{"formula": "α-quartz SiO2", "sg": "P3221, no. 154", "case": "defect pair of a zirconium-on-silicon substitution and interstitial oxygen, M_tot = 0 μ_B at q = 0, M_tot = 1 μ_B at q = -1", "xc": "HISS", "remark": "this method missed its lab check", "acceptor ionization energy (-/0) [eV]": 4.43, "(-/0) acceptor level below the conduction band [eV]": 4.55}
{"formula": "surface reaction N2O* → N2* + O* over Ru(0001) at a Me-amd coverage of 3.1 per nm²", "case": "1.59 nm² cell, Me-amd: N,N'-dimethylacetamidinate", "xc": "rev-vdW-DF2", "remark": "this method missed its lab check on clean surfaces' barriers; the saddle has no imaginary mode on a rigid slab; the saddle is mainly another motion than the bond's breaking; the clean surface's cell may differ in width", "transition-state destabilisation relative to the clean surface, both energies referenced to the gas (positive = less stable) [eV]": 0.20}
{"formula": "gas-phase dissociative ionization e⁻ + SiCl2(SMe) → SiCl2 + SMe⁺ (rearranged) + 2 e⁻", "xc": "B2GP-PLYP-D3(BJ)//ωB97X-D3(BJ)", "remark": "not checked against measurements", "thermochemical onset at 0 K [eV]": 9.86}
{"formula": "In2O3 with an amorphous structure", "case": "O atom (bonded to 4 In; 3.65 Å from the defect) at an O vacancy (charge 0; the missing O was bonded to 3 In; nearest metals In at 1.9 Å, In at 2.0 Å, In at 2.3 Å, In at 2.5 Å and In at 3.4 Å)", "xc": "LAK on r2SCAN geometries", "remark": "such values missed their lab check; a learned potential made the glass; it may ionize in a larger cell; includes a lasting rearrangement of the glass; the sign means little, as η is near 1", "¹⁷O quadrupolar coupling constant C_Q [MHz]": 1.81}
{"formula": "Si", "case": "defect pair of carbon at a substitutional site and indium at a substitutional site, charge 0, spin 1/2, about Cs symmetry, nucleus: Si with 4 Si at 2.36 Å, 3.78 Å from the atom with the most spin, mean of 2 alike, the lower in isotropic coupling's size of 2 such", "xc": "DD-PBE0 on HSE06 geometries", "remark": "the cell is far too small for this state; the isotropic part lacks core polarization", "isotropic hyperfine constant a(²⁹Si) [MHz]": -1.58, "A_dip(²⁹Si) (A∥ = A_iso + 2A_dip) [MHz]": -2.00}
{"formula": "clean Ge(111)-2x2, adatom model", "case": "neutral Sb atom on Ge's site, lateral cell area of 1.66 nm²", "xc": "r2SCAN+rVV10", "remark": "this method missed its lab check; its electronic state is in doubt", "segregation energy from the 6th to the 2nd atomic layer, negative if favorable [eV]": -0.66}
{"formula": "hexagonal La2O3", "sg": "P-3m1, no. 164", "case": "defect pair of a hafnium-on-lanthanum substitution and a zirconium-on-lanthanum substitution, charge +1, spin 1/2, about Cs symmetry, nucleus: Zr with 5 O at 2.05 to 2.16 Å, part of the defect and with the most spin", "xc": "r2SCAN on HSE06 geometries", "remark": "this charge is never the stable one; the isotropic part is numerically unsure by about 3 MHz; the isotropic part lacks core polarization; in a test radical the isotropic part was over 25% off the all-electron value", "isotropic hyperfine parameter a for zirconium-91 [MHz]": -6.37}
{"formula": "amorphous indium-zinc oxide (2:1 In:Zn)", "case": "In atom (bonded to 6 O; 3.69 Å from the defect) at an O vacancy with one H 3.1 Å away (charge -1; as H on metal; the missing O was bonded to 3 In; the metals nearest to the vacant site are In at 1.5 Å, In at 2.1 Å, In at 2.4 Å, Zn at 2.4 Å and In at 3.6 Å)", "xc": "LAK on r2SCAN geometries", "remark": "such values missed their lab check, which had only other elements; a learned potential made the glass; it may ionize in a larger cell; metals trap two of the electrons, and in HSE06 such forms are almost never as stable as charge +1; includes a lasting rearrangement of the glass", "nuclear quadrupole interaction constant C_Q(¹¹⁵In) [MHz]": 196}
{"formula": "monoclinic HfO2", "sg": "P21/c", "case": "Nb on Hf's site next to a vacancy of O, charge -1, spin 1, on the O site with 4 Hf at a mean 2.20 Å, about C1 symmetry", "xc": "DFT-HSE06", "summed spin population Σρ(Hf) [electrons]": 0.11, "summed spin population Σρ(Nb) [electrons]": 1.49, "summed spin population Σρ(O) [electrons]": 0.40}
{"formula": "In-doped layered hexagonal GaN (8.33% of cation sites, layers held flat)", "case": "epitaxially strained to the (0001) plane of the wurtzite phase at 0% biaxial strain, single Ga44In4N48 SQS", "xc": "DFT-PBEsol", "remark": "not checked against measurements", "lattice constant a [Å]": 3.212, "c-axis lattice parameter [Å]": 5.149}
{"formula": "(0001)-oriented α-Al2O3 with a hydroxylated surface (15.3 bridging OH sites/nm²)", "case": "band of the O-H stretch of OH bonded to two Al (one mode per cell) at the reacting site after the step O-SiMe3* + TiCl4 → O-TiCl3* + SiMe3Cl (earlier: SiMe3(NMe2) binds at O-H and loses NMe2 as HNMe2), A_cell = 1.4 nm²", "xc": "r2SCAN+rVV10", "remark": "the product may have lower forms", "d_avg of the bonds involved in the stretching mode [Å]": 0.959, "Cartesian force constant of the bonded pair projected onto the bond axis [eV/Å²]": 50.5}
{"formula": "bare (110)-oriented Mo", "case": "band of the rock of CH3 bonded to Mo and Si (the lower in wavenumber of 2 such; 3 modes per cell) at the reacting site before the step F* + SiMe3* → SiMe3F (earlier: SiMe3F dissociates at its bond to F), A_cell = 1.1 nm²", "xc": "DFT-PBEsol", "remark": "such values missed their lab check in r2SCAN+rVV10", "intensity-weighted band center in the harmonic approximation [cm-1]": 717}
{"formula": "reaction Hf(HCl)Cp2(NH)Cl* → HfCp2(NH)Cl* + HCl* on Hf/N-terminated HfN(100)", "xc": "harmonic transition-state theory on optB88-vdW//rev-vdW-DF2", "remark": "the same calculation in rev-vdW-DF2 missed its lab check on barriers; an adsorbate's ring lies on the surface, and has nearly left its metal; the barrier may be far too high, as the path may not begin at the reactant's lowest pose; a reactant or product has no intact minimum", "log10(k1/s⁻¹), forward step, T = 200 °C": -6.2, "log10(k1/s⁻¹), forward step, T = 300 °C": -2.7, "log10(k1/s⁻¹), forward step, T = 400 °C": -0.2}
{"formula": "amorphous-phase Si4O5N2", "case": "reaction Si-O + HBr → Si-Br + H-O of one molecule with one Si-O bond, representative scissile bond of 1.61 Å, attacked Si center bearing 3 O and 1 N, departing O 2-fold coordinated by Si with a bond angle of 149°", "xc": "rev-vdW-DF2 on r2SCAN+rVV10 geometries", "remark": "barely checked against measurements; a learned potential made the glass; probably about 0.2 eV too low, to judge by coupled cluster on molecules; the attacked bond doesn't fully break", "energy of the transition state with respect to the separated reactants (free molecule and glass) [eV]": 2.12, "reaction barrier measured from the molecule's most stable state beside the bond [eV]": 0.63}
{"formula": "elementary step CH3CH2I* → CH2CH2I* + H* on Rh(111) precovered with 1.9 cyclopentadienyl groups per nm²", "case": "lateral cell area: 1.57 nm²", "xc": "r2SCAN+rVV10//rev-vdW-DF2", "remark": "the same calculation in rev-vdW-DF2 missed its lab check on clean surfaces' barriers; only an estimate, as no saddle converged; the slab's lower magnetic state isn't used; the clean surface's cell may differ in width; further bonds break past the saddle", "transition-state destabilisation relative to the clean surface, both energies referenced to the gas (positive = less stable) [eV]": 0.72}
{"formula": "gaseous Hf(GeH3)(NMe2)3", "case": "name: tris(dimethylamido)(germyl)hafnium", "xc": "ωB97M-V without VV10//ωB97X-D3(BJ)", "μ [D]": 4.10}
{"formula": "conversion of adsorbed CH2CHCH2 and adsorbed oxygen into adsorbed CH2CHCH and adsorbed OH on Ir(100)", "xc": "harmonic transition-state theory on RPBE//rev-vdW-DF2", "log₁₀(k1/s⁻¹), forward step, per site with θ = 1 for each adsorbed reactant, T = 200 °C": 3.7, "log₁₀(k1/s⁻¹), forward step, per site with θ = 1 for each adsorbed reactant, T = 300 °C": 5.3, "log₁₀(k1/s⁻¹), forward step, per site with θ = 1 for each adsorbed reactant, T = 400 °C": 6.4, "common logarithm of the rate constant of the back reaction in s⁻¹ per site, at 300 °C and unit coverages": 2.8}
{"formula": "single Zr atom adsorbed at an A-type, square-microfaceted step of Re(0001)", "xc": "r2SCAN+rVV10", "nearest-neighbour distance to Re at the foot of the step [Å]": 2.62, "Bader charge at the foot of the step [e]": 1.23, "size of the Hirshfeld local spin moment at the step foot [Bohr magnetons]": 0.00}
{"formula": "unsupported (111) nanosheet comprising 6 cationic layers of orthorhombic Pca21-ZrO2", "case": "polar axis c, with 1 × (OH⁻ added on the positive face and H⁺ added on the negative face), doped with 1 Si for Zr per 46 Å² cell, dopants in the middle layers", "xc": "r2SCAN+rVV10", "remark": "not checked against measurements; sensitive to the arrangement of H; the k-mesh can miss a band edge", "ionization energy at the positive polar face [eV]": 6.54, "IP on the negative side of the polarization [eV]": 5.78, "electron affinity of the positive polar surface [eV]": 2.64, "E_vac − E_CBM at the negative polar face [eV]": 1.87, "calculated bandgap (counting any surface states) [eV]": 3.9}
{"formula": "ZrO2", "sg": "P42/nmc, no. 137", "case": "tetragonal structure, [110] uniaxial tensile stress, remaining stresses relaxed to zero", "xc": "DFT-r2SCAN", "remark": "past the first instability in r2SCAN", "volume change at 5% tensile strain [%]": 3.4, "volume change at 7.5% tensile strain [%]": 5.3, "volume change at 10% tensile strain [%]": 7.3, "volume change at 12.5% tensile strain [%]": 9.4, "volume change at 15% tensile strain [%]": 11.6, "volume change at 17.5% tensile strain [%]": 14.0}
{"formula": "GaAs", "case": "defect pair of an oxygen-on-arsenic substitution and hydrogen in an interstitial position, charge +2, Cs symmetry, local vibrational mode: the 3rd highest of 5, a bend or wag of H across its bond to O", "xc": "HSE06 at r2SCAN's lattice", "ω_harm (64-site cell, 1 k-point) [cm-1]": 552}
{"formula": "HfZrO4", "sg": "Pc", "case": "vacancy of O next to a vacancy of O, on the O site with 2 Hf + 1 Zr neighbours at a mean 2.11 Å and the O site with 2 Hf + 2 Zr neighbours at a mean 2.19 Å, net spin 0 μB at charge -2 and 1 μB at charge -3", "xc": "DD-r2SCAN", "remark": "one charge is never the lowest (negative U); such values missed their lab check", "vertical excitation energy from the defect level to the CBM, initial charge state -3 [eV]": 1.50}
{"formula": "clean Al(111) + 10.9 F/nm²", "case": "recoil ejection of F from the surface, outermost F atom with 1 F-Al bond to the surface, recoil along the outward surface normal, 0.83 nm² cell, 0 K", "xc": "DFT-r2SCAN", "length of the F-Al bond anchoring it to the surface prior to recoil [Å]": 1.64, "initial Bader charge of the F recoil atom [e]": -0.83, "pre-recoil average Bader net charge of the aluminum atoms bonded to it [e]": 2.54}
{"formula": "rhombohedral LaAlO3", "case": "defect pair of a nitrogen-on-oxygen substitution and a nitrogen-on-oxygen substitution, ground-state structure at each charge state q", "xc": "DFT-HSE06", "remark": "rough, as the host's stress is far from linear; depends on the cell's size; it may have changed its form; not checked against measurements", "change in defect formation energy at +1% strain under uniaxial stress along [100] for charge state +4, most favorable orientation, Fermi level at the VBM [meV]": 59}
{"formula": "β-Si3N4(0001) with a mixed termination of 6.0 NH and 6.0 F per nm²", "case": "etch step (*N)SiF3 + COF2(g) → *N(COF) + SiF4(g) (COF2 breaking the last Si-N back bond; once the site has reacted with 2 HF), 1.50 nm² slab model", "xc": "r2SCAN+rVV10", "remark": "charges from the smooth valence density", "Bader charge on the reacting Si in the TS [e]": 3.24, "Bader charge on the reacting N in the TS [e]": -1.90, "Bader charge on the reacting C in the TS [e]": 2.10, "Bader charge on the reacting F in the TS [e]": -0.65}
{"formula": "InP", "case": "indium-on-phosphorus antisite, charge +2, spin 1, about C3v symmetry, nucleus: P with 4 In at 2.54 to 2.59 Å, 3.99 Å from the atom with the most spin, mean of 3 alike", "xc": "PBEsol on HSE06 geometries", "remark": "the ground state is unsure", "net spin within the atom's Voronoi cell [electrons]": 0.045}
{"formula": "the aqueous cleavage of the Si-N bond of Si(NHSiH3)(OH)2-NHSiH3 (a cluster model of silicon nitride) by HO2⁻ (keeping its O-O bond)", "case": "3 further explicit waters, etchant at 1 mol/L, associative path", "xc": "ωB97M-V/SMD//B3LYP-D4", "remark": "this method missed its lab check; ωB97M-V's Si-N barriers are far below those from measured etch rates", "Gibbs free energy barrier at 25 °C (largest rise from the reactants or any preceding minimum) [kJ mol⁻¹]": 60.5, "log10 of the reaction rate per bond in 1/s from the Eyring equation at 25 °C with 1 M etchant": 2.2, "decimal logarithm of the second-order Eyring rate coefficient per bond in dm³ mol⁻¹ s⁻¹ at 25 °C and infinite dilution": 3.5}
{"formula": "Si3H8 on the Si-terminated (10-12) surface of NbSi2 precovered with 6.5 Br/nm²", "case": "lateral cell area: 1.53 nm²", "xc": "optB88-vdW//rev-vdW-DF2", "remark": "a rough estimate, and no saddle", "energy cost of forcing the molecule through the layer, with respect to the gas [eV]": 0.61}
{"formula": "Nb2N", "sg": "P-31m, no. 162", "case": "cadmium-on-niobium substitution", "xc": "DFT-r2SCAN", "remark": "not checked against measurements", "heat of solution of cadmium (references: bulk Cd and bulk Nb) [eV]": 3.08}
{"formula": "an Al vacancy near the interface of SiO2 on the polar faces of Al0.25Ga0.75N", "case": "3.9 Å into the Al0.25Ga0.75N from interface 2, the N face, (000-1), of Al0.25Ga0.75N against SiO2, at a site bonded to 4 N, Fermi level at the VBM of Al0.25Ga0.75N, against fcc Al", "xc": "DFT-r2SCAN", "remark": "one site in one model; the defect moves or rebonds away from this site; not converged with the cell's size; not checked against measurements", "E_f (q = +4) [eV]": 8.84, "E_f (q = +3) [eV]": 8.30, "E_f (q = +2) [eV]": 8.94}
{"formula": "amorphous indium-gallium oxide (1:5 In:Ga)", "case": "O atom (bonded to 1 In and 2 Ga at 1.82 to 2.11 Å) (the higher in coupling of 2 such), undefected host, quenched structure no. 6", "xc": "DFT-r2SCAN", "remark": "such values missed their lab check; a learned potential made the glass", "¹⁷O quadrupolar coupling constant C_Q [MHz]": 5.11, "quadrupolar asymmetry": 0.26}
{"formula": "AlN(0001), with OH on three in four of the top Al atoms and H2O on the rest", "case": "recoil ejection of N from the surface, kick along the outward normal to the N atom, which has 4 N-Al bonds to the surface and lies 2.87 Å below the highest atom, 1.00 nm² cell at 0 K", "xc": "RPBE on r2SCAN geometries", "remark": "not checked against measurements", "unrelaxed removal energy of neutral N (all atoms fixed) [eV]": 10.50}